Calculated properties

CaFeC (P42/nnm), double counting: fixed, bands: r2scan, kelvin: 600; r2SCAN+DMFT at 600 K with a fixed double counting, paramagnetic, with an assumed rate for phonons; electrical resistivity at 600 K from dynamical mean-field theory 156 μΩ-cm